Computed values

compound  space group  system  theory  remark  electron effective mass [m₀]
orthorhombic NbKO$_{3}$  -  -  hybrid DFT (HSE06)  -  0.53
Pb$_{2}$H$_{2}$O$_{2}$ClBr  P3m1  -  SCAN  -  0.54
BaSrCd2Bi2H2  P4mm  1 + 1 superlattice  r2SCAN+D4  -  0.18
InSc$_{3}$Se$_{3}$S$_{3}$  R3  m/n superlattice, m = 2, n = 2  DFT (r2SCAN)  doubtful  0.81
Sn$_{2}$Ir$_{2}$SeS  Pc  m/n superlattice, m = 2, n = 2  DFT-PBEsol  -  2.07
Rb$_{3}$Cs$_{3}$TeSe$_{5}$  P31m  m/n superlattice, m = 1, n = 1  WC  -  0.39
SrNaSb  F$\bar{4}$3m  -  DFT (LDA)  -  0.17
Au$_{3}$Rb$_{2}$CsAs$_{2}$  R$\bar{3}$m  -  DFT (r2SCAN)  doubtful  0.35
SnGeO$_{4}$  I$\bar{4}$m2  -  hybrid DFT (HSE06)  -  0.26
SnCs$_{2}$GeI$_{6}$  Fm$\bar{3}$m  m/n superlattice, m = 1, n = 1  LAK  doubtful: the gap is so narrow that the bands may be inverted  0.06
Sc$_{2}$Te$_{3}$  I4$_{1}$md  -  DFT (r2SCAN)  -  3.01
ZrRb$_{2}$I$_{3}$Br$_{3}$  R$\bar{3}$m  m/n superlattice, m = 2, n = 2  DFT-PBEsol  doubtful  1.16
Ga$_{2}$ZnSe$_{2}$S$_{2}$  Cmm2  m/n superlattice, m = 1, n = 1  hybrid DFT (HSE06)  -  0.20
AgLi$_{3}$H$_{4}$Se$_{2}$S$_{2}$  P2  m/n superlattice, m = 2, n = 2  DFT (r2SCAN)  -  0.41
PbLiNaGeBr$_{6}$  R3  -  PBEsol+D3  doubtful  0.84
AgKRbP  Ama2  -  PBEsol+D3(BJ)  -  0.42
Ta$_{2}$LiNaO$_{6}$  R3  m/n superlattice, m = 1, n = 1  hybrid DFT (HSE06)  -  0.86
SnZrO$_{4}$  Cmmm  m/n superlattice, m = 1, n = 1  SCAN+rVV10  -  0.39
SnSiO$_{4}$  I$\bar{4}$m2  -  DFT (r2SCAN)  -  0.33
AuKRbP  Ama2  -  DFT (r2SCAN)  -  0.37
LaAgCdP2  P3m1  -  DFT (r2SCAN)  -  0.42
PNBrCl  Cm  1 + 1 superlattice  rev-vdW-DF2  doubtful  2.60
cristobalite-type GeO$_{2}$  P4$_{1}$2$_{1}$2  -  hybrid DFT (HSE06)  -  0.45
Ag$_{2}$CaSrAs$_{2}$  P$\bar{3}$m1  -  hybrid DFT (HSE06)  -  0.04